Simulation summary

PBE0-D3(BJ)//ωB97X-D3(BJ) gives the gas-phase ion-pair formation e⁻ + HfMe4 → HfMe3⁺ + CH3⁻ + e⁻ (remark: not checked against measurements) a thermochemical threshold at 0 K of 9.67 eV.
ωB97M-V//ωB97X-D3(BJ) predicts that the reaction RhI(CO)2(g) + e⁻ → Rh(CO)2⁺(g) + I⁻(g) + e⁻ (remark: not checked against measurements; a ground state's spin is unsure) has a thermochemical threshold at 0 K of 7.27 eV.
ωB97M-V//ωB97X-D3(BJ) predicts that the MoCl3⁻ + F dissociation channel of electron attachment to an isolated MoFCl3 molecule (remark: not checked against measurements) has a thermochemical threshold at 0 K of 2.06 eV.
ωB97M-V//ωB97X-D3(BJ) predicts that the gas-phase dissociative ionization e⁻ + V(iPr)Cl3 → VCl3 + iPr⁺ + 2 e⁻ (remark: not checked against measurements) has a thermochemical threshold at 0 K of 8.78 eV.
r2SCAN-D4//ωB97X-D3(BJ) predicts that the gas-phase dissociative ionization e⁻ + Ti(NH2)2(NMe2) → Ti(NH2)(NMe2)⁺ + NH2 + 2 e⁻ (remark: not checked against measurements) has a thermochemical threshold at 0 K of 10.03 eV.
PBE0-D3(BJ)//ωB97X-D3(BJ) predicts that the gas-phase dissociative ionization e⁻ + HCOF → FCO⁺ + H + 2 e⁻ (remark: not checked against measurements) has a thermochemical threshold at 0 K of 13.62 eV.
B2GP-PLYP-D3(BJ)//ωB97X-D3(BJ) gives the gas-phase dissociative electron attachment e⁻ + CF3C≡CF → C3F3 + F⁻ (parent molecule: tetrafluoropropyne) (remark: not checked against measurements) a thermochemical threshold at 0 K of 1.61 eV.
CCSD(T)//ωB97X-D3(BJ) gives the SnO⁻ + O dissociation channel of electron attachment to an isolated SnO2 molecule (remark: not checked against measurements) a thermochemical threshold at 0 K of 1.82 eV.